Within r²SCANh, Ca₂CdSeO₆ (space group Fm3̄m, #225) is found to have a calculated electronic band gap of 2.38 eV.
HgCdSeTe (space group P-4m2) was studied in r²SCAN0, where its calculated electronic band gap equals 1.31 eV.